Simulation summary

Task: estimate the rMS-RPBEl result for Ru2VO6 (space group P-421m) (remark: doubtful: it includes the strain energy of another functional's geometry).
Answer: energy relative to the ordered P42/mnm structure -26.09 meV atom⁻¹